Simulation summary

compound & system & method & remark & standard deviation over sites beside voids of the formation energy (charge 0, as two hydroxyls) [eV] & standard deviation over sites beside voids of the formation energy (charge 0, as a whole molecule) [eV] \\
\hline
one added water molecule (whole or as two hydroxyls) in amorphous In-Ga oxide (In:Ga = 1:2) & Fermi level at the conduction band minimum, against water vapour & HSE06 (relaxed in HSE06) & a learned potential made the glass; not checked against measurements, and a related check on crystals missed; without dispersion & 0.47 & 0.33 \\